First-principles data

Crystal  Space group  System  Functional  Calculated smallest direct gap [eV]  measured
monoclinic Cu2In2S3Te  C2, monoclinic  +2.4% shear strain between [100] and [010]  DFT (r2SCAN)  0.324  -
rhombohedral magnesium cyanamide  R-3m, rhombohedral  +1% biaxial strain in the (0001) plane  hybrid DFT (HSE06)  5.736  -
ZnIn2GeN4  I-42m  -  HISS  2.451  -
Mg3ZnO4  Pmmm  +1.2% biaxial strain in the (001) plane  r2SCANh  5.127  -
monoclinic Sr2AlGeP  P21/m, monoclinic  -  hybrid DFT (HSE06)  0.348  -
trigonal InGaAlP3  P3m1, trigonal  +1.5% biaxial strain in the (0001) plane, other dimensions held  DFT (r2SCAN)  1.387  -
trigonal CsAgSnCl6  P312, trigonal  +2.25% shear strain between [11-20] and [1-100]  hybrid DFT (HSE06)  3.316  -
WZ aluminum arsenide  -  at 2 GPa  hybrid DFT (HSE06)  2.634  AlAs (F-43m) at ambient pressure: smallest direct gap 2.9 eV (300 K)